Relaxed structures from a DFT study of these cases:
- solid Co(C7H10N2)2(C8H5F3NO)2 (C7H10N2 has SMILES CN(C)c1ccncc1, C8H5F3NO has SMILES [O-]C(=Cc1ccccn1)C(F)(F)F); molecular crystal
- gaseous Co(C7H10N2)2(C8H5F3NO)2 (C7H10N2 has SMILES CN(C)c1ccncc1, C8H5F3NO has SMILES [O-]C(=Cc1ccccn1)C(F)(F)F)

They can include metastable forms, forms that only their symmetry keeps from distorting, and reference structures, such as a clean host or a free molecule. Many lattices were held, and may come from another functional.

A free molecule (30 C, 1 Co, 6 F, 30 H, 6 N and 2 O atoms, net moment 3 μB), relaxed in rev-vdW-DF2:
75
pbc="F F F"
H 3.918 -2.918 -3.567
H -3.874 2.903 3.554
H 3.714 0.285 3.696
H 2.311 4.11 2.162
H -3.813 -0.264 -3.557
H -2.189 -4.092 -2.267
H 3.533 -3.589 -1.15
H -3.384 3.669 1.185
H 2.753 -0.885 -4.428
H -2.796 0.803 4.363
H 1.368 0.936 -4.146
H -1.454 -1.039 4.053
H 2.199 -0.789 2.099
H 0.869 2.839 0.626
H -2.253 0.802 -1.996
H -0.713 -2.83 -0.755
H 1.961 -2.226 0.217
H -1.81 2.315 -0.191
H 5.405 2.913 5.516
H 5.448 1.497 4.441
H 4.131 1.668 5.638
H 4.721 4.764 4.779
H 2.979 4.792 4.391
H 4.197 4.898 3.086
H -5.502 -2.882 -5.395
H -5.618 -1.59 -4.175
H -4.372 -1.506 -5.453
H -4.721 -4.729 -4.77
H -2.989 -4.771 -4.354
H -4.223 -4.875 -3.066
F 0.373 4.036 -2.579
F 0.271 2.943 -4.482
F -1.468 2.981 -3.139
F -0.403 -4.084 2.418
F -0.386 -3.067 4.364
F 1.415 -3.063 3.104
O 0.001 1.638 -1.188
O 0.055 -1.638 1.141
C 3.256 -2.34 -2.918
C -3.207 2.334 2.903
C 3.114 0.913 3.039
C 2.337 3.022 2.195
C -3.151 -0.893 -2.965
C -2.251 -3.005 -2.255
C 3.048 -2.715 -1.585
C -2.941 2.761 1.596
C 2.609 -1.217 -3.398
C -2.609 1.174 3.354
C 1.147 0.726 -3.101
C -1.182 -0.789 3.029
C 3.182 2.326 3.093
C -3.163 -2.304 -3.082
C 2.259 0.3 2.138
C 1.517 2.315 1.332
C -2.272 -0.286 -2.083
C -1.413 -2.302 -1.406
C 2.185 -1.948 -0.814
C -2.075 2.003 0.82
C 1.751 -0.461 -2.56
C -1.741 0.431 2.513
C 0.388 1.647 -2.422
C -0.397 -1.691 2.352
N 4.013 2.979 3.962
N -4.007 -2.953 -3.941
N 1.458 0.968 1.286
N -1.402 -0.958 -1.305
N 1.534 -0.857 -1.268
N -1.472 0.873 1.245
C -0.094 2.89 -3.167
C 0.041 -2.965 3.07
C 4.782 2.223 4.936
C 3.969 4.429 4.057
C -4.916 -2.191 -4.779
C -3.979 -4.402 -4.033
Co 0.029 0.006 -0.013
